Calculated properties

According to r2SCAN+rVV10, a free-standing (0001) film of 6 cation layers cut from hexagonal (P-3m1) La2O3 (indexed on a 3.9 × 3.9 × 6.1 Å cell, 2×2 cell, bare, doped with 1 Hf for La and 1 N for O per 53 Å² cell, dopants in the outermost cation layer) (remark: this method missed its lab check; includes a lasting rearrangement of the host) has a segregation energy from the film's middle (negative if favorable) of -0.554 eV per Hf.
At the r2SCAN+rVV10 level, a Pca2_1 ZrO₂ (100) slab in vacuum (6 cation layers) (polarization along c, 1×2 in-plane cell, no adsorbates, 1 Hf-for-Zr substitutions per 51 Å² cell, dopants one cation layer below the surface) (remark: this method missed its lab check; the doped film is only metastable; the doped film is only metastable with the dopants in the middle) shows a segregation energy from the film's middle (negative if favorable) of 0.014 eV per Hf.